monoclinic hafnium dioxide [P2_1/c], P(O) defect, O_3c site, defect charge +1, P relaxed to an interstitial-like position next to the vacated site, n_def = 1×10²⁰ cm⁻³, without scattering by free carriers | PBEsol (partly with r2SCAN force constants) + T-matrix and Boltzmann transport (remark: the same calculation in r2SCAN missed its lab check on dopants that give free carriers; the defect's scattering is probably a little low; the host's anharmonic force constants fit less well than usual) | average phonon-defect scattering rate at 1.5 THz 11 ns⁻¹ | average phonon-defect scattering rate at 2 THz 46 ns⁻¹ | average phonon-defect scattering rate at 3 THz 76 ns⁻¹ | average phonon-defect scattering rate at 4 THz 85 ns⁻¹ | average phonon-defect scattering rate at 6 THz 130 ns⁻¹ | average phonon-defect scattering rate at 8 THz 120 ns⁻¹
wurtzite GaN [P63mc], As on N's site next to a vacancy of N, net spin 1 μB at charge +2 and 0 μB at charge +1 | HSE06 + one-dimensional multiphonon theory (remark: one charge is never the lowest (negative U); such values missed their lab check badly, and real capture can be far faster) | direct multiphonon hole capture cross-section at room temperature, charge state +1 7.2e-17 cm² | direct multiphonon hole capture cross-section at 150 K, charge state +1 1.7e-17 cm² | direct multiphonon hole capture cross-section at 450 K, charge state +1 1.3e-16 cm² | direct multiphonon rate coefficient for hole capture at room temperature into the defect with initial charge q = +1 7.2e-10 cm³/s | Ea of the hole-capture cross-section σp(T) around 300 K (initial charge state q = +1) 0.04 eV
bixbyite-type Y2O3(111) prehydroxylated with 3.1 OH/nm² in bridge sites, after uptake of 4.1 HCl/nm², surface unit cell of 1.94 nm² | r2SCAN+rVV10 (remark: a rebuilt layer, which a real surface needn't reach) | q_O from Bader analysis before modification, averaged over surface O that will bond to 1 added H -1.47 e | mean net atomic charge (Bader) after modification, surface O with 1 added H neighbours -1.37 e | initial mean bond distance to back-bonded Y neighbours, intact bonds, for surface O that takes up 1 added H 2.229 angstrom | final mean length of surviving O–Y back bonds at surface O coordinated by 1 added H 2.396 angstrom
α-cristobalite SiO2(101) with 4.9 single silanols per nm², band of the C-C stretch of CH bonded to two C and Hf (mixed with the rock of CH3 bonded to N; the lower in wavenumber of 2 such; one mode per cell) at the reacting site before the step O-Hf(C5H5)(NMe2)2* → O-HfH(C5H5)(NMe2)* + MeN=CH2 (earlier: HfCp(NMe2)3 binds at O-H and loses NMe2 as HNMe2), 1.6 nm² cell | r2SCAN+rVV10 (remark: such values missed their lab check in r2SCAN+rVV10) | ω_harm 1148 cm^-1 | harmonic freq. (deuterated, H → D) 1089 cm^-1